Formula; Symmetry; System; Theory; Remark; Result
Ca₄Au₅In intermetallic; P4/mmm, #123; (110) slab, 5.0 Å thick film; HSE; doubtful: it includes the strain energy of another functional's geometry; surface energy per unit area 0.54 J m-2
Hf₂RhAu₃ intermetallic; P4mm, #99; -; r²SCAN; -; "lattice constant a 3.505 Å; c lattice constant 8.676 Å; calculated density 16.37 g/cm³; average nearest-neighbour interatomic distance 2.821 Å; minimum atomic pair distance r_min 2.798 Å"